Simulation summary

With PBE, we obtain for ScFeC (#131) a calculated band gap of 0.00 eV.

Calculations on CsAlCl4 (#140) with HSE06 yield a calculated band gap of 6.33 eV.